Computed values

| Compound | Space group | Case | Theory | Remark | Computed band-gap energy [eV] |
|---|---|---|---|---|---|
| InGa3 | I4/mmm | - | DFT-LDA | - | 0.00 |
| intermetallic NbMoAl₆ (010) surface | C2/m | 9.7 Å thick layer | HSE06 hybrid DFT | - | 0.00 |
| thallium lead selenide (Tl₂Pb₂Se₃) | C2/m | (110) face, 8.2 Å thick layer | HSE06 hybrid DFT | - | 1.85 |
| Ga₂SSe | Cm | - | vdW-DF-cx | - | 1.35 |
| Ce₂Fe₂O₃S₂ | I4/mmm | - | HSE06 hybrid DFT | doubtful | 0.00 |
| Br₂CuLi₄N (100) surface | Immm | 5.5 Å thick layer | DFT (PBEsol) | - | 0.00 |
| Ca3PdZn8 | C2/m | (100) surface, 8.7 Å film | r2SCAN meta-GGA | - | 0.00 |
| LaYBi | I4/mmm | - | HSEsol+SOC | - | 0.00 |
| Ru2Ni3Cu2 | R-3m | - | DFT (PBEsol) | - | 0.00 |
| Cd₂S₂SeSn | P3m1 | - | r2SCAN meta-GGA | doubtful: the gap is so narrow that the bands may be crossed or inverted | 0.11 |
| CGe₄Si₅ (010) surface | Cm | 7.5 Å thick layer | HSE06 hybrid DFT | doubtful | 0.30 |
| lanthanum copper germanide (LaCu₃Ge₂) | P6₃/mmc | - | HSE06 hybrid DFT | - | 0.00 |